Computed values

| crystal | space group | case | theory | remark | result |
|---|---|---|---|---|---|
| Si at the coincidence boundary between Mo (110) and Ti (0001) | - | 1 solute per 1.05 nm², 15:14 surface unit cell match, twist angle 0.4°, Ti strain 1.4% and -0.6% | r2SCAN | not checked against measurements; an idealized interface, with no sites tried inside the Ti; the partner has distorted | segregation energy at the most stable site, relative to a substitutional site in bulk Mo (negative = favorable segregation) -1.37 eV |
| amorphous InGaZnO4 quenched at 3 K/ps | - | Ga atom (bonded to 4 O; 2.83 Å from the defect) at interstitial H (charge -1; as H on metal; nearest metals In at 1.8 Å, Ga at 2.1 Å, Ga at 2.6 Å, Ga at 2.8 Å and Ga at 2.8 Å) | HSE06 on r2SCAN geometries | such values missed their lab check; a learned potential made the glass; usually not the lowest form at this charge; includes a lasting rearrangement of the glass; the sign means little, as η is near 1 | ⁷¹Ga quadrupole coupling C_Q (eQV_zz/h) -10.5 MHz |
| H-terminated Si(111) (one H per surface Si atom) | - | etch step (*Si)GeH(OH)2 → *Si(OH) + GeH(OH)(g) (GeH(OH) leaving), in-plane cell area of 1.15 nm² | RPBE//r2SCAN+rVV10 | r2SCAN+rVV10 missed its lab check on desorption | reaction energy E_rxn with the separated products as the final state 0.50 eV |
| GaN | - | N-on-Ga antisite, lowest-energy configuration for each charge state | DD-r2SCAN | not checked against measurements | V_rel (q = +2, EF = VBM) -0.1 Å3; relaxation volume of the defect with charge +2, electron chemical potential at the CBM 12.0 Å3; change in formation energy per unit tensile biaxial strain in the (001) plane for charge state +2 with the Fermi level at the valence band maximum -134 meV/%; strain sensitivity of the defect formation energy under [100] uniaxial tensile stress, signed minimum over orientations (q = +2, Fermi level at VBM) -100 meV/%; max ∂E_form/∂ε for [100] uniaxial stress, tension positive, maximum taken over orientations, charge state q = +2, εF = VBM 64 meV/% |
| 3C-SiC | F-43m | N on C's site next to a vacancy of C, 3C polytype, charge 0, spin 1/2, about Cs symmetry, nucleus: C with 4 Si at 1.87 to 1.89 Å, 1.87 Å from the atom with the most spin, mean of 2 alike | r2SCAN on HSE06 geometries | - | net unpaired spin inside the atomic Voronoi polyhedron 0.021 electrons |
| amorphous SiO2 with 4.1 Si-CH3 per nm² | - | C atom (in a molecule with no bond to the surface; bonded to 3 H and C; 1.5 Å above the adsorbate-free surface's top heavy atom) of intact adsorbed (3-aminopropyl)triethoxysilane, coverage 0.69 per nm² | r2SCAN on r2SCAN+rVV10 geometries | one small patch, and a learned potential made the glass | initial-state Bader charge of C (no core hole) 0.00 e; q_Bader(C) with the core hole (hole charge included) -1.14 e; adsorbate's uptake of Bader electrons in response to core ionisation (overstates the charge transfer) 0.05 |
| amorphous In-Ga-Zn oxide (In:Ga:Zn = 3:1:2) | - | O atom (bonded to 2 In and 1 Ga; 2.75 Å from the defect) at interstitial H (charge +1; as a hydroxyl; nearest metals Zn at 2.4 Å, In at 2.5 Å, Ga at 2.6 Å, Ga at 2.9 Å and In at 2.9 Å) | HSE06 on r2SCAN geometries | such values missed their lab check; a learned potential made the glass; includes a lasting rearrangement of the glass | ¹⁷O quadrupole coupling C_Q (eQV_zz/h) 5.66 MHz |
| an adlayer of N(CH3)2 on Al-terminated RuAl(100) | - | 1.07 nm² cell | optB88-vdW//rev-vdW-DF2 | not checked against measurements | average formation energy ΔE_form per adsorbed species at 6.5 adsorbates/nm², with gaseous CH4, NH3 and H2 as references 1.56 eV |
| amorphous In-Zn mixed oxide with a molar In-to-Zn ratio of 1:3 | - | O atom (bonded to 3 In and 2 Zn; to 2 In and 2 Zn without the defect; 2.93 Å from the defect) at an O vacancy (charge 0; the missing O was bonded to 1 In and 3 Zn; nearest metals Zn at 1.4 Å, Zn at 1.8 Å, In at 2.0 Å, Zn at 2.5 Å and Zn at 3.1 Å) | HSE06 on r2SCAN geometries | such values missed their lab check; a learned potential made the glass; the structure isn't a minimum in HSE06 | ¹⁷O quadrupole coupling C_Q (eQV_zz/h) 2.04 MHz |
| gas-phase reaction [AlH2Br]2 → 2 AlH2Br | - | - | PBE0-D3(BJ) | not checked against measurements | dissociation enthalpy at 298 K 132.3 kJ mol⁻¹; reaction entropy at 298 K and 1 bar 151 J/(mol K) |
| rutile TiO2 | P4_2/mnm, tetragonal | O vacancy defect, charge +1, spin 1/2, about Cs symmetry, nucleus: Ti with 6 O at 1.87 to 2.02 Å, 2.82 Å from the atom with the most spin | PBEsol on HSE06 geometries | not checked against measurements; the defect's images may have set the spin's place; its structure isn't quite that of the measured centre | nuclear quadrupole coupling constant CQ of ⁴⁷Ti 26.1 MHz |
| fluorinated β-Ga2O3(010), with 2.9 terminal F and 8.7 bridging F per nm² | - | etch step *GaF3 + HCl(g) → *GaF3-Cl + H (on 1 O) (HCl splitting its H-Cl bond), 1.37 nm² cell | RPBE//r2SCAN+rVV10 | not checked against measurements; other bonds change too; the product isn't quite the equation's; the surface is metastable, as it has a lower form | ΔE (separated reactants → product) -0.25 eV |
| Si–N bond scission by aqueous HF/HCl in the SiN_x model cluster Si(OH)3-N(SiH3)2 | - | 1 M pre-complexed etchant, +3 explicit H2O, associative route | PBE0-D3(BJ)/SMD//B3LYP-D4 | this method missed its lab check | Gibbs free energy of the reactant complex relative to the separated reactants at 25 °C 12.0 kJ mol⁻¹; Gibbs energy of activation for TS1 measured from the separated reactants (Si-F formation and H transfer, 25 °C) 56.9 kJ mol⁻¹; relative Gibbs energy of the intermediate adduct (25 °C, separated reactants taken as zero) 5.6 kJ mol⁻¹; G(TS2) − G(separated reactants) for the Si–N bond-breaking step at 25 °C 9.4 kJ mol⁻¹; Gibbs free energy change from the separated reactants to the product complex at 25 °C -43.2 kJ mol⁻¹ |
| a Ge dangling bond (backed by two Ge and one O) near the interface of Al2O3 on Ge(001) | - | 0.3 Å into the Ge from interface 2, the lower (001) face of Ge against Al2O3, total charge 0, reaction: Ge• + H2O → Ge-OH + H | LC-ωPBE | one path at one site in one model; the bonds that change differ from those named; the released atom ends up bonded, not free; not checked against measurements | final-state energy relative to the isolated neutral dangling bond and gas-phase H2O 0.50 eV |
| (0001)-oriented α-phase Al2O3 (initially adsorbate-free) with 2 F substituted per O removed, at 2.9 O removed per nm² | - | cell area 1.37 nm² | rev-vdW-DF2//r2SCAN+rVV10 | - | ΔE_vac vs. the unmodified surface (referenced to the potential deep in the slab) 0.86 eV |
| bare Ru(0001) | - | reaction Hf(MeCp)2Me(OMe) → C14H19HfO* + H* (by C-H scission; Hf(MeCp)2Me(OMe) = methoxo(methyl)bis(methylcyclopentadienyl)hafnium) at a full inhibitor layer of pyridine (bound by pyridine → pyridine*; 2.5 per nm²), less one molecule per cell,, 1.57 nm² cell, gas at 10 Pa | transition-state theory on optB88-vdW//r2SCAN+rVV10 | not checked against measurements; an unconfirmed saddle; assumes that the H is carried off; with estimated vibrations | log10 of the site-normalized net reaction rate in s⁻¹ at 150 °C, with competing channels neglected 4.1; log10 of the site-normalized net reaction rate in s⁻¹ at 250 °C, with competing channels neglected 4.1; log10 of the site-normalized net reaction rate in s⁻¹ at 350 °C, with competing channels neglected 4.0 |
| SiMe3Cl adsorbed on Mo(110), with half a layer of O in threefold hollows (2×1) | - | non-dissociative adsorption, θ = 0.89 nm⁻² | r2SCAN+rVV10 | not checked against measurements; at best metastable, as a reacted form is lower in r2SCAN+rVV10 | energy of adsorption, negative when adsorption is favorable -0.73 eV |
| the Σ25 (430)[001] symmetric tilt grain boundary in CsCl-type NiAl | - | - | r2SCAN | may depend on the cell's size | nearest-neighbour Al–Al spacing (minimum) 2.64 Å; d_min(Al-Ni) 2.36 Å; nearest-neighbour Ni–Ni spacing (minimum) 2.29 Å |
| HfZrO4 | Pc, monoclinic | defect pair of the H interstitial and C replacing O, polar orthorhombic phase, Hf and Zr in alternate (001) planes, charge +1, on the O site with 2 Zr at 2.04 to 2.16 Å and 1 Hf at 2.13 Å, atom: O with 1 C at 1.55 Å, 2 Zr at 2.16 to 2.27 Å and 1 Hf at 2.34 Å, 1.5 Å from the defect | r2SCAN ΔSCF | such values missed their lab check | O 1s core-level shift relative to the same site in the perfect crystal 1.70 eV; O 1s BE shift referenced to the mean over O sites in the pristine host 1.48 eV; initial-state component of the oxygen 1s XPS chemical shift, referenced to the same crystallographic site in the defect-free host 1.74 eV; final-state relaxation contribution to the O 1s BE shift from the perfect-lattice value at the same site -0.04 eV |
| GaAl7N8 | Cm, monoclinic | Bi replacing Ga, ordered alloy, elemental reference states for all atomic chemical potentials | r2SCAN with HSE06 band edges | not checked against measurements | energy of defect formation with the Fermi level at the gap centre 5.83 eV; ground-state defect charge for EF − EV = Eg/2 1 e |
| SiH2N(CH3)2 dissociation into N(CH3)2 and SiH2 on the Si-terminated (011) surface of PtSi (lattice axes b < a < c) | - | - | harmonic transition-state theory on RPBE//rev-vdW-DF2 | - | log10 k_fwd (s⁻¹) at 200 °C 8.1; log10 k_fwd (s⁻¹) at 300 °C 9.0; log10 k_fwd (s⁻¹) at 400 °C 9.7; lg(k_rev/s⁻¹) at 300 °C, site-normalised, unit coverages 6.4 |
| gaseous AsH2(NH2) | - | name: aminoarsine | ωB97X-D3(BJ) | - | minimum As–H distance between central atom and ligand 1.518 Å; longest centre–ligand distance r_max(As–H) 1.529 Å; As–N distance 1.851 Å; H–As–H angle 92 degrees; θ_min(H–As–N) 96 degrees; widest H–As–N angle 101 degrees |
| Pca2_1 ZrO2:(Ga,Sc) with 3.12% Ga and 3.12% Sc on the cation sublattice and 1.56% charge-compensating V_O on the O sublattice | - | zero stress, single Zr30GaScO63 SQS, homogeneous polarization switching via Pbcm, O ions crossing the cation planes | HSE06 on r2SCAN+rVV10 geometries | - | theoretical energy gap (at the transition state) 4.96 eV |
| ZnO | - | P replacing O, charge state -1, free-carrier scattering neglected, defect concentration 1 × 10²⁰ cm⁻³, T = 300 K, RTA | r2SCAN + T-matrix and Boltzmann transport | this method missed its lab check on dopants that give free carriers; the defect's scattering is probably a little low; the change in the bonds probably reaches beyond the atoms calculated | upper cutoff frequency for 50% of the cumulative phonon thermal conductivity 1.9 THz; phonon mean-free-path threshold below which 50% of heat conduction occurs 100 nm |